DFT results

Formula  Symmetry  Case  Functional  Remark  Energy measured from that of the Cm ordering with an unlike-pair fraction of 54% [meV atom⁻¹]
YSc₂AlN₄  P1  P1 ordering, 58% unlike pairs  rev-vdW-DF2  doubtful: it includes the strain energy of another functional's geometry  26.88
InAl₂GaAs₃Sb  Cm  Cm ordering, 46% unlike pairs  DFT (PBEsol)  doubtful: it relaxed to a cell whose proportions differ from the given one's by over 8%  0.259